DFT results

Within harmonic transition-state theory on RPBE//rev-vdW-DF2, Mo((CH3)3CN)2(N(CH3)2)2* → Mo((CH3)3CN)(N(CH3)2)2* + (CH3)3CN* on Mo(321) with 9.0 NH/nm² preadsorbed (1.67 nm² surface supercell) (remark: the barrier may be far too high, as the path may not begin at the reactant's lowest pose; the layer rearranges into a higher form than its reference, and a lower one may exist; the search may have missed a lower arrangement of the layer; DFT didn't follow the whole path; may be too fast, as any rise to the separated fragments isn't counted) is found to have a log10 of the reactive sticking probability at 300 °C, assuming no blocking by the layer of -46.4.
Within rev-vdW-DF2, the band of the rock of CH2 bonded to two C (the lower in wavenumber of 2 such; one mode per cell) at the reacting site after the step O-H* + Ir(MeCp)(chd) → O-Ir(chd)* + MeCpH (chd = 1,3-cyclohexadiene) on α-cristobalite SiO2(101) with a single-silanol density of 4.9 nm⁻² (1.6 nm² supercell) (remark: such values missed their lab check in r2SCAN+rVV10; the product may have lower forms) is found to have a harmonic vibrational frequency of 771 cm^-1.
the gas-phase abstraction Rh(EtCp)(chd) + F → Rh(cyclo[C(CHCH3)CHCHCHCH])(chd) + HF (chd: 1,3-cyclohexadiene) was studied in transition-state theory with Eckart tunneling on PBE0-D3(BJ)//ωB97X-D3(BJ) (remark: not checked against measurements; in ωB97M-V at 300 °C it's limited by collisions, so only an upper bound; overstated, as the saddle lies below the reactants), where its log10 of the bimolecular rate constant in cm³/(molecule·s) at 100 °C (high-pressure limit) equals -9.3, its log10 of the bimolecular rate constant in cm³/(molecule·s) at 200 °C (high-pressure limit) equals -9.2, its log10 of the bimolecular rate constant in cm³/(molecule·s) at 300 °C (high-pressure limit) equals -9.2 and its log10 of the bimolecular rate constant in cm³/(molecule·s) at 400 °C (high-pressure limit) equals -9.2.
Ta at the Σ9 symmetric tilt boundary with GB plane (114) and tilt axis [1-10] in bcc W (one solute per 0.85 nm² of boundary area) was studied in RPBE (remark: the same calculation in r2SCAN missed its lab check), where its solute binding energy at the most stable site relative to a substitutional site in bulk W, negative if bound equals -0.62 eV.
Within DD-PBE0 on HSE06 geometries, a sodium atom occupying a magnesium lattice site paired with a titanium atom occupying a magnesium lattice site (Na_{Mg}–Ti_{Mg}) in rocksalt MgO (charge -1, spin 1, about C2v symmetry, nucleus: O with 5 Mg at 2.07 to 2.13 Å and 1 Ti at 2.17 Å, 2.17 Å from the atom with the most spin, mean of 2 alike) (remark: the sign means little, as η is near 1) is found to have a ¹⁷O NQCC of -0.38 MHz.
A chlorine atom occupying an oxygen lattice site paired with a nitrogen atom occupying an oxygen lattice site (Cl_{O}–N_{O}) in cuprite (Cu2O) (global-minimum configuration found for each charge state) was studied in HSE06 hybrid DFT (remark: not checked against measurements), where its relaxation volume of the defect with charge 0 equals 15.4 Å³, its lower bound over defect orientations of the formation energy change per unit tensile biaxial strain in the (001) plane, defect charge 0 equals -64 meV/%, its biaxial strain coefficient of the defect formation energy ((001) plane, tensile positive), highest value over all orientations, charge state 0 equals -18 meV/%, its minimum ∂E_form/∂ε over orientations, uniaxial tension along [110] with lateral relaxation, charge state 0 equals -29 meV/% and its dE_f/dε for uniaxial stress ∥ [110] (ε > 0 in tension, q = 0, max. over orientations) equals -2 meV/%.
A Cl atom (no bond to the surface; accepting 3 H bonds from O) of reacted HCl (split into Cl (with no bond to the surface) and H (on O)) on hydroxyl-covered α-Al2O3(0001) bearing 5.1 bridging and 5.1 terminal OH per nm² (surface coverage 0.73 nm⁻²) was studied in r2SCAN on r2SCAN+rVV10 geometries (remark: other products may be lower), where its Bader charge on Cl in the ground state equals -0.71 e, its final-state Bader charge of Cl, including the core-hole charge equals 0.07 e and its screening electrons gained by the adsorbate with the core hole (Bader count, which overstates charge transfer) equals 0.22.
A tungsten atom occupying a hafnium lattice site paired with interstitial hydrogen (W_{Hf}–H_{i}) in HfZrO4 (hafnium zirconium oxide) (#7) (μ_tot(q = +2) = 1 μB, μ_tot(q = +1) = 2 μB, q = +2 in a metastable atomic configuration) was studied in HSE06 hybrid DFT (remark: the pair isn't bound at some charges), where its mass-weighted lattice relaxation ΔQ between the +2 and +1 charge states equals 1.34 amu^½ Å and its maximum atomic displacement between charge states +2 and +1 equals 0.09 Å.
Within HSE06 hybrid DFT, a titanium atom occupying an aluminum lattice site paired with interstitial hydrogen (Ti_{Al}–H_{i}) in wurtzite AlN (overall spin moment 0 μB when the defect charge is 0, 1 μB when it is -1) (remark: such energies were too low in their lab check) is found to have an E_em for electron capture at q = 0 (vertical, if radiative) of 0.68 eV, an optical ionization energy (vertical) for electron detrapping from charge -1 of 2.21 eV, a photon energy of vertical emission on hole capture at charge -1, if radiative of 3.38 eV and a vertical absorption energy for exciting a valence band electron to the defect at charge 0 of 4.91 eV.
Within r2SCAN meta-GGA, a tin atom occupying a zinc lattice site (Sn_{Zn}) in zincblende ZnS (#216) (global-minimum configuration found for each charge state) (remark: not checked against measurements) is found to have a defect relaxation volume in charge state +1 at E_F = E_VBM of 19.6 Å³, a relaxation volume ΔV_rel of the +1 charge state, Fermi energy at the conduction band edge of 28.9 Å³, a strain derivative of the defect formation energy, dE_f/dε, for biaxial tension in the (001) plane, q = +1, E_F at the VBM of -77 meV/% and a dE_f/dε (uniaxial stress ∥ [110], tensile ε > 0, q = +1, E_F = E_VBM) of -40 meV/%.
Within r2SCAN+rVV10, the etch step *GaF + HF(g) → *GaF-F + H (on 1 O), where F is shared with Ga (HF splitting its H-F bond; once the site has reacted with 1 HF) on unpassivated β-Ga2O3 (010) surface (1.37 nm² supercell) (remark: the molecule first splits at other atoms; the saddle covers only a later part of the step; the surface is metastable, as it has a lower form) is found to have a Ga-F distance at the transition state (a bond that the reaction forms) of 2.16 Å and a scissile F–H bond length in the transition structure of 3.55 Å.
Within r2SCAN+rVV10 on rev-vdW-DF2 geometries, an ordered monolayer of the phosphonic acid C12H27O3P (R-PO(OH)2 → RPO3* + H2, R = dodecyl) on (111) face of bare aluminum (surface density 4.84 molecules per nm², 1 in each cell) (remark: not checked against measurements; a thicker slab binds a little more weakly; the molecules pull a cation off the surface, and may etch it) is found to have a reaction energy per molecule relative to the uncoated surface and gas-phase molecules (negative = favorable) of -4.97 eV.
Within HSE06 ΔSCF on r2SCAN+rVV10 geometries, an N atom (in C12H29N3Ta; bonded to 2 C and Ta) of the adsorbed product of the step O-H* + Ta(NtBu)(NEt2)3 → O-Ta(NtBu)(NEt2)2* + HNEt2 on amorphous InGaZnO4 bearing 6.9 OH groups per square nanometer (surface coverage 0.86 nm⁻²) (remark: its lab check passed, but had no case like this; one small patch, and a learned potential made the glass; the surface is metastable, as it has a lower form; the product may have lower forms) is found to have a N 1s core ionization energy (relative to the vacuum level of the surface with no adsorbate, calibrated using one experimental peak) of 402.29 eV.
The recoil ejection of H3O from the surface of m-HfO2(-111) + 10.7 HBr nm⁻² (added to the bare surface) (1.31 nm² cell at 0 K, H3O (no covalent bonds to the surface, O 1.57 Å under the highest atom) kicked as a whole along the outward normal) was studied in HSE06 on r2SCAN geometries (remark: not checked against measurements; it's an ion on the surface but leaves neutral, so this includes moving an electron), where its ΔE for removal of neutral H3O to infinity (all atoms frozen) equals 5.68 eV.
Within r2SCAN-D4//ωB97X-D3(BJ), the pre-reactive complex for the protonolysis reaction MoCl4F + HF → MoCl3F2 + HCl in the gas phase (2S+1 = 2) (remark: not checked against measurements) is found to have an enthalpy relative to the separated reactants at 298 K of -24.4 kJ mol⁻¹.
Within r2SCAN-D4//ωB97X-D3(BJ), gaseous GaCl2(hmds) (name: (bis(trimethylsilyl)amido)dichlorogallium) (remark: not checked against measurements) is found to have an adiabatic ionisation energy of 8.12 eV, an EA (adiabatic) of 1.51 eV and a VDE of the anion of 2.92 eV.
An ordered monolayer of the alcohol C12H26O (R-OH → RO* + ½ H2, R = dodecyl) on adsorbate-free TiN(100) (surface density 3.2 molecules per nm², 2 in each cell) was studied in optB88-vdW on rev-vdW-DF2 geometries (remark: this kind of calculation missed its lab check; such changes were mostly too negative; noisy by about 0.05 eV), where its work function difference (coated minus uncoated) equals 0.12 eV.
A tungsten atom occupying a silicon lattice site (W_{Si}) in IrSi (iridium silicide) (#62) was studied in optB86b-vdW on r2SCAN geometries (remark: not checked against measurements), where its heat of solution of tungsten (references: bulk W and bulk Si) equals 2.31 eV.
Within PBE0-D3(BJ)/SMD//B3LYP-D4, water-induced Si–O bond scission of Si(OH)3-OH in aqueous medium (extra explicit H2O: 6, medium: pure water, mechanism: associative) (remark: this method missed its lab check) is found to have a G_rel of the reactant complex (RC) at 25 °C, with the infinitely separated reactants set to zero of 0.0 kJ mol⁻¹, a ΔG of the first intermediate (adduct) vs. separated reactants at 25 °C of 67.4 kJ mol⁻¹, a Gibbs energy ΔG at 25 °C of transition state 2 (2 hydrogen transfers) referenced to infinitely separated reactants of 70.9 kJ mol⁻¹, a second-intermediate free energy referenced to the free reactants (adduct, 25 °C) of 55.2 kJ mol⁻¹, a ΔG(TS3, Si–O cleavage) vs. separated reactants at 25 °C of 56.0 kJ mol⁻¹ and a Gibbs free energy of the product complex relative to the separated reactants at 25 °C of 4.2 kJ mol⁻¹.
Within PBEsol on r2SCAN geometries, Be dissolved in NiSi2 (nickel silicide) (#225) (Δμ_i ≤ 0 and vacancy E_f ≥ 0 as the only bounds on the rich limits, no limits from other compounds) (remark: the same calculation in r2SCAN missed its lab check; this route is in doubt) is found to have an equilibrium E_a for Si-vacancy-assisted diffusion from the ground-state site, Ni-rich of 1.59 eV and a Si-rich equilibrium activation enthalpy of diffusion via V_Si, with its most stable site as the zero of energy of 2.27 eV.
Within transition-state theory on PBEsol with r2SCAN+rVV10's prefactor, a V monomer on Pt(111) (remark: the same calculation in r2SCAN+rVV10 missed its lab check on barriers; functionals disagree on its spin) is found to have a per-path rate constant for hopping in the lowest-barrier direction at 25 °C of 530000 s⁻¹, a per-path rate constant for hopping in the lowest-barrier direction at 100 °C of 1.2e+07 s⁻¹, a per-path rate constant for hopping in the lowest-barrier direction at 250 °C of 4.3e+08 s⁻¹ and a per-path rate constant for hopping in the lowest-barrier direction at 400 °C of 3.2e+09 s⁻¹.
La on Zr's site next to interstitial H in ZrSiO4 (I41/amd) (charge +1, spin 1/2, about C1 symmetry, nucleus: H with 1 O at 0.99 Å, part of the defect, 5.44 Å from the atom with the most spin) was studied in r2SCAN on HSE06 geometries (remark: this charge is never the stable one), where its A_iso(¹H) equals 0.03 MHz, its electron–nuclear dipolar coupling A_dip of ¹H (A∥ = A_iso + 2A_dip) equals 0.40 MHz and its net spin within the atom's Voronoi cell equals 0.000 electrons.
Within PBEsol on rescaled r2SCAN geometries, a free-standing [100] NW (diameter 0.62 nm) of Al-Hf compound Al3Hf (#139) (Al3Ti-type (D022), 7 atoms per axial period, composition Al5Hf2) (remark: not checked against measurements; run without spin, though it may be magnetic) is found to have a per-atom excess energy E_exc vs. bulk (0 K, extra atoms vs. Hf metal) of 1.454 eV/atom and an excess energy normalised by nominal surface area (T = 0 K, extra atoms referred to hafnium metal) of 2.14 J/m².
Within HISS, a boron atom occupying a silicon lattice site paired with a carbon atom occupying a silicon lattice site (B_{Si}–C_{Si}) in β-Si3N4 (#176) (μ_tot(q = +1) = 2 μB, μ_tot(q = 0) = 1 μB, q = +1 in a metastable atomic configuration) is found to have a mass-weighted lattice relaxation ΔQ between the +1 and 0 charge states of 1.41 amu^½ Å and a maximum atomic displacement between charge states +1 and 0 of 0.20 Å.
An unsupported (101) film with a thickness of 0.36 nm, made of Os-Al compound Os2Al3 (#139) (6 atomic planes thick, aluminum outermost on each side, initially 0.59 Å from the aluminum plane beneath) was studied in r2SCAN meta-GGA (remark: this method missed its lab check on elements' work functions), where its WF equals 3.65 eV.
Within ωB97M-V/C-PCM//B3LYP-D4, the aqueous cleavage of the W-O bond of WO2(OH)-OWO2OH (a cluster model of WO3) by HF2⁻ with NH4⁺ (3 further explicit waters, etchant at 1 mol/L, its parts already together, a path on which the metal first binds the new group) (remark: this method missed its lab check; the vibrations don't confirm a saddle; the metal has fewer neighbors than in many solids, so may react far more easily than its film; the metal may hold too few waters; ωB97M-V's barriers on metals are below measured ones; forms with a further bridge, which can be much lower, were left out) is found to have a log10 of the per-bond transition state theory rate in s⁻¹ at 25 °C with 1 M preformed etchant complex of 1.9.
A nitrogen atom occupying an oxygen lattice site paired with a scandium atom occupying a zirconium lattice site (N_{O}–Sc_{Zr}) in monoclinic ZrO2 (#14) (charge +1, spin 1/2, on the O site with 3 Zr at a mean 2.09 Å, about C1 symmetry, nucleus: Sc with 6 O at 2.06 to 2.27 Å and 1 N at 2.13 Å, part of the defect, 2.13 Å from the atom with the most spin) was studied in r2SCAN on HSE06 geometries (remark: transition-metal guests' couplings missed their lab check), where its Fermi contact hyperfine coupling of ⁴⁵Sc equals -9.04 MHz and its (A_∥ − a_iso)/2 for the ⁴⁵Sc nucleus equals 1.31 MHz.
Within TASK, O_i point defect near the interface of a-Al2O3 on a-InGaZnO4 (1.5 Å into amorphous InGaZnO4 from interface 2, bonded to 1 Al + 1 O at charge 0 and to 1 Al + 2 In at charge -2) (remark: one site in one model; the glass itself may hold the carrier; includes a wider rearrangement of the stack; not converged with the cell's size; the same calculation in HSE06 missed its lab check) is found to have a (0/-2) charge transition level above the VBM of amorphous InGaZnO4 of 0.54 eV.
Hf on Ru's site in amorphous Ru50Ti50 (mean over sites) was studied in RPBE on r2SCAN geometries (remark: not checked against measurements; a learned potential made the glass), where its substitution energy relative to bulk Hf and bulk Ru equals 0.57 eV.
the reaction Rh(C2H4)2(Cp)* → Rh(cyclo[CCHCHCHCH])(C2H4)2* + H* on Rh(211) precovered with 7.9 O per nm² (1.78 nm² surface supercell) was studied in harmonic transition-state theory on RPBE//rev-vdW-DF2 (remark: the layer rearranges into a higher form than its reference, and a lower one may exist; an adsorbate's ring lies on the surface, and has nearly left its metal; an adsorbed state may be short-lived; the barrier may be too high, as the path starts above the reactants' lowest state; may be too fast, as any rise to the separated fragments isn't counted; the reactant is unbound in this method, so this means little), where its log10(k_1/s⁻¹), forward step, T = 200 °C equals -1.6, its log10(k_1/s⁻¹), forward step, T = 300 °C equals 1.0 and its log10(k_1/s⁻¹), forward step, T = 400 °C equals 2.8.
Within PBEsol ΔSCF on HSE06 geometries, an O atom (bonded to 2 Zn at 1.92 to 2.20 Å and 2 In at 2.19 Å; 2.5 Å from the defect's centre; 3.2 Å into the amorphous In3GaZn2O8 from the interface) at an O vacancy (charge +2; 5.2 Å into the amorphous In3GaZn2O8 from the interface) in a stack of amorphous Al2O3/amorphous In3GaZn2O8 heterostructure (remark: atoms' shifts narrowly missed their lab check; one small model of the interface; includes a wider rearrangement of the stack) is found to have an O 1s BE shift vs. the same atom without the defect of 0.63 eV, an O 1s core-level shift in the initial-state approximation, with respect to the same atom in the absence of the defect of 0.70 eV and a final-state term of ΔE_B(O 1s) relative to the same atom in the defect-free model of -0.07 eV.
An indium atom occupying a gallium lattice site (In_{Ga}) in Ga7AlAs8 (gallium aluminum arsenide) (#216) (ordered alloy, site 24g, 4 × As at ⟨d⟩ = 2.46 Å, μ_i = μ_i(elemental) for every species) was studied in r2SCAN with HSE06 band edges (remark: not checked against measurements), where its energy of defect formation with the Fermi level at the gap centre equals 0.30 eV and its most stable charge state with the Fermi level at midgap equals 0.00 e.